DFT results

Within PET-OMat-S (machine-learned potential), In8Au2CaSr (Pmm2) (remark: without LO-TO splitting) is found to have a maximum zone-center phonon frequency (no LO-TO splitting) of 158 cm⁻¹. Within GGA-PBEsol, PbPo (F-43m) (remark: without LO-TO splitting) is found to have a maximum zone-center phonon frequency (no LO-TO splitting) of 91 cm⁻¹.